Ir(111)-(2×2) with 0.25 ML of O in fcc sites, surface Ir atom (bonded to 9 Ir, and to O of the adsorbate; 1.2 Å below the adsorbate-free surface's top heavy atom) beside intact adsorbed acetone, adsorbate coverage of 0.98 per nm² / r2SCAN+rVV10 / shortest bond length Ir-Ir 2.72 Å / longest bond length Ir-Ir 2.74 Å / bond length Ir-O (to the adsorbate) 2.12 Å